Simulation summary

With HSE06, we obtain for N at the O position neighboring Hf at the Y position in cubic Y$_2$O$_3$ [Ia-3] (charge -1, spin 1/2, on the Y site with 6 O at a mean 2.28 Å, about C1 symmetry, nucleus: Y with 6 O at 2.25 to 2.38 Å, 3.8 Å from the atom with the most spin) (remark: hardly checked against measurements for such a metal; the orbital term is left out, and may be large; the isotropic part lacks core polarization) a ⁸⁹Y hyperfine A-tensor eigenvalue of smallest magnitude of -19.0 MHz, an intermediate-magnitude principal value of the ⁸⁹Y hyperfine tensor of -20.0 MHz and a largest-magnitude principal component of A(⁸⁹Y) of -27.3 MHz.